Calculated properties

[rev-vdW-DF2] reaction Al(N(CH3)2)Cl* → AlCl* + N(CH3)2* on Al/Cu-terminated η2-CuAl(001) (axes b < c < a) (remark: this method missed its lab check): activation energy from the adsorbed reactant = 1.29 eV
[r2SCAN+rVV10] tellurobismuthite (Bi2Te3), Nb_Bi (remark: the spin is unsure): local magnetic moment on the Nb atom in charge state -1, within its PAW sphere = 1.82 Bohr magnetons
[HSE06-D3(BJ)//r2SCAN+rVV10 with a ωB97M-V cluster correction] β-Si3N4(10-10) with NH2 and NH coverages of 4.5 and 4.5 nm⁻², etch step (*N)2SiF2 + HF(g) + HF(g) → (*N)SiF3 + *NH + HF(g) (HF breaking the Si-N back bond, with a second HF as the proton's relay; once the site has reacted with 1 HF), supercell cross-section 1.32 nm² (remark: r2SCAN+rVV10 missed its lab check on barriers; a higher saddle may lie on the way): energy of the transition state with respect to the infinitely separated reactants = 0.40 eV, reverse barrier height measured from the adsorbed product state = 1.93 eV
[ωB97M-V/SMD//B3LYP-D4 with 12 explicit outer waters plus a DLPNO-CCSD(T) correction found without them] aqueous ligand substitution [Sb(OH)6]⁻ + C2H5NO2 → [Sb(C2H4NO2)(OH)5]⁻ + H2O, ligand, in any protonation state: glycinate (remark: not checked against measurements, and ωB97M-V/SMD's mean absolute error on binding constants is 2.5 log units): logarithm of the equilibrium constant (log_10 K) at 25 °C = -2.7
[PBEsol on HSE06 geometries] tetragonal SrTiO3 (I4/mcm), Cr_Ti, charge +1, spin 1/2, about C1 symmetry, nucleus: Cr with 6 O at 1.75 to 2.11 Å, part of the defect and with the most spin (remark: transition-metal guests' couplings missed their lab check; some of the distortion may be the host's own; the orbital term is left out, and may be large): isotropic component of the chromium-53 hyperfine tensor = 25.8 MHz, anisotropic hyperfine constant b of ⁵³Cr (A∥ = a + 2b) = 23.6 MHz
[RPBE//rev-vdW-DF2] HCOOH(ads) → COOH(ads) + H(ads) on Ru(10-15) with 0.6 nm⁻² of preadsorbed para-cymene, 1.69 nm² cell, cymene: p-cymene (remark: the search may have missed a lower arrangement of the layer): Ea of the reverse step, with the products adsorbed apart as the reference = 0.92 eV
[PBEsol] hydroxylated (101) face of α-cristobalite SiO2 with 4.9 OH nm⁻² present as single silanols, band of the O-H stretch of weakly hydrogen-bonded OH bonded to Si (the higher in wavenumber of 2 such; one mode per cell) at the reacting site after the step O-MoOCl3* + NH3 → O-MoOCl2(NH2)* + HCl (earlier: MoOCl4 binds at O-H and loses Cl as HCl), supercell cross-section 1.6 nm² (remark: such values missed their lab check in r2SCAN+rVV10; the product may have lower forms): ω_harm = 3605 cm^-1
[PBEsol on r2SCAN+rVV10 geometries] free-standing (100) slab of tetragonal (P42/nmc) Hf0.5Zr0.5O2 with 5 cation layers, indexed with a = 3.6 Å, b = 3.6 Å, c = 5.2 Å, alternating Hf/Zr layers, no adsorbates (remark: not checked against measurements; it may have no barrier to the lower form; only metastable): surface formation energy (mean of both faces) = 1.55 J m-2, relative energy with the bulk monoclinic (P21/c) phase set to zero = 823.3 meV per cation, size of the vacuum-level shift from one face to the other = 0.00 eV